Computed values

When a freestanding (1̄11)-oriented monoclinic ZrO₂ (P21/c) thin film with a thickness of 2 cation layers (in-plane lattice relaxed, with areas as cut, bare) is calculated with r²SCAN+rVV10 (remark: not checked against measurements), the ECoN in cation layer 1 from the surface (mean of both sides) is 6.0.